First-principles data

Q: What does r²SCAN on r²SCAN+rVV10 geometries give for an O atom (in C2H6O3P; bonded to C and P; one of 2 alike) of the adsorbed product of the step O-H* + PO(OMe)3 → O-PO(OMe)2* + MeOH on α-cristobalite SiO2 (101) with silanol number α_OH = 4.9 nm⁻² (single silanols) (coverage 0.61 per nm²) (remark: the product may have lower forms)?
A: The atoms-in-molecules (AIM) charge on O in the ground state is -1.34 e, the Q_Bader of O (final state, incl. core-hole charge) is -0.75 e, the number of electrons gained by the adsorbate on core-hole formation from Bader analysis, which overestimates the charge transfer is 0.11 and the initial-state O 1s CLS range over like atoms (max − min) is 0.08 eV.